First-principles data

CdZn2BiSb [P-3m1], -1% biaxial strain in the (0001) plane by DFT (r2SCAN) → lattice constant a 4.317 Å, lattice constant c 15.35 Å, density 7.696 g/cm³, mean distance to the nearest neighbour 2.802 Å, shortest distance from Cd to its first shell of neighbours 3.076 Å, longest distance from Cd to its first shell of neighbours 3.130 Å
tetragonal LaMnAl<sub>6</sub> [P4/mmm], no spin by hybrid DFT (HSE06) (remark: doubtful: it includes the strain energy of another functional's geometry) → energy relative to the ferromagnetic start 1805 meV per Mn atom
AgCdPS4 [I-4], on the lattice of NaCdPS4 by hybrid DFT (HSE06) → mean distance to the nearest neighbour 2.217 Å, mean distance from the Ag site to its 4 nearest neighbours 2.646 Å
monoclinic C<sub>6</sub>H<sub>8</sub>N<sub>2</sub>O<sub>2</sub> [P2<sub>1</sub>/c] by HSE06+D3(BJ) → calculated smallest direct gap 3.380 eV
tetragonal MoWO<sub>6</sub> [P4mm], -2.4% uniaxial strain along [110] by DFT-PBEsol → volume 13.8 Å³/atom
cubic Hg<sub>7</sub>Al [Fm-3m] by HISS → volume 23.3 Å³/atom
triclinic C<sub>10</sub>H<sub>12</sub>P<sub>2</sub>O<sub>4</sub> [P-1] by r2SCAN+D3(BJ) → hole mass (harmonic mean over directions) 2.099 m_e
full-Heusler Co<sub>2</sub>FeIn by PET-OMat-S (machine-learned potential) → longitudinal speed of sound in a polycrystal 5.097 km/s, transverse speed of sound in a polycrystal 2.526 km/s, elastic Debye temperature 356.1 K
monoclinic Ga<sub>4</sub>Al<sub>2</sub>N<sub>5</sub>P [Cm] by hybrid DFT (HSE06) → onset of strong absorption (10 per μm) 4.157 eV, reflectance at 589 nm 17.79 %, refractive index at 589 nm 2.459, extinction coefficient at 589 nm 0.005, refractive index at 193 nm 2.995, extinction coefficient at 193 nm 1.191
K3SeO4F [I4/mcm], +1.5% shear strain between [100] and [001] by DFT-PBEsol → energy relative to the unstrained cell 0.283 meV/atom, shear stress 0.346 GPa
tetragonal CdCrRh<sub>2</sub> [P4/mmm] by PET-OMat-S (machine-learned potential) → volume 15.0 Å³/atom
orthorhombic Ba<sub>3</sub>ZrTi<sub>2</sub>O<sub>9</sub> [Pmm2], at 3 GPa by DFT-PBEsol → electron effective mass 0.71 m_e
tetragonal Nb<sub>3</sub>MoRu<sub>2</sub> [P4/mmm], -1.5% uniaxial strain along [001] by MS0 → reflectance at 589 nm 63.17 %, refractive index at 589 nm 4.405, extinction coefficient at 589 nm 4.316, refractive index at 193 nm 0.996, extinction coefficient at 193 nm 3.186
Li4TeO5 [I4/m] by DFT-PBEsol → electron effective mass 0.68 m_e
tetragonal Fe<sub>14</sub>CoNi [I4/mmm], +2% biaxial strain in the (001) plane by MEAM (force field) → volume 11.9 Å³/atom
tetragonal Tl<sub>2</sub>SbBi [P-4m2] by DFT (r2SCAN) → volume 39.3 Å³/atom